DFT results

Crystal & Symmetry & Case & Functional & Result \\
\hline
Al3B5N6As2 & Pmm2 & - & MS-B86bl & density of states within about 0.4 eV of the Fermi level 0.213 states/eV per atom \\
Zr4CrN5 & R-3m & - & rev-vdW-DF2 & density of states within about 0.2 eV of the Fermi level 0.318 states/eV per atom; spin polarisation near the Fermi level -17.39 %; largest spin moment on one atom 2.219 μB \\
Ga8As7Sb & I-42m & - & r2SCAN meta-GGA & theoretical band gap 0.73 eV \\
LuAgMo2O8 & P-3m1 & at 10 GPa & HSE06 hybrid DFT & mean electron effective mass 1.65 m_e \\